crystal	space group	functional	mean atomic volume [Å³ per atom]
Ca3HfO7Ti	I4mm	r²SCAN	13